Simulation summary

Compound; Space group; System; Theory; Result
In₃AlW₄O₁₆; P1̄, No. 2; -; CHGNet 0.3.0 (machine-learned potential); bulk elastic modulus 160 GPa
NiTiSi₂; P4/nmm, No. 129; (101) surface, film 9.8 angstroms in thickness; hybrid DFT (HSE06); E_vac − E_F 4.84 eV